First-principles data

Q: What does r2SCAN give for the PtPdRb2(001) surface (space group No. 11)?
A: The electron work function is 1.6 eV.

Task: estimate the r2SCAN result for the Rh3Sr2(010) surface (space group No. 64).
Answer: electron work function 2.5 eV

Q: What does r2SCAN give for the CrTi2C3(21-30) surface (space group No. 194)?
A: The electron work function is 3.7 eV.

Task: estimate the r2SCAN result for the OsW3Zr2(01-12) surface (space group No. 166).
Answer: electron work function 4.0 eV

Q: What does r2SCAN give for the BiY2O2(01-11) surface (space group No. 164)?
A: The electron work function is 3.7 eV.

Q: What does r2SCAN give for the IrLa4O7(100) surface (space group No. 12)?
A: The electron work function is 1.4 eV.

Q: What does r2SCAN give for the AlCuLi2(110) surface (space group No. 216)?
A: The electron work function is 3.8 eV.

Q: What does r2SCAN give for the (001) surface of Fe2RhPt2Al (space group P2/m)?
A: The electron work function is 4.9 eV.

Task: estimate the r2SCAN result for the Ru2TaHf(211) surface (space group No. 225).
Answer: electron work function 3.9 eV

Q: What does r2SCAN+rVV10 give for the (10-3) surface of NaTaTe2 (space group P21/m)?
A: The electron work function is 2.7 eV.

Q: What does r2SCAN give for the Ti3BN(100) surface (space group No. 12)?
A: The electron work function is 3.7 eV.

Q: What does r2SCAN give for the GaZn3Co(21-31) surface (space group No. 166) (spin polarization neglected)?
A: The electron work function is 4.4 eV.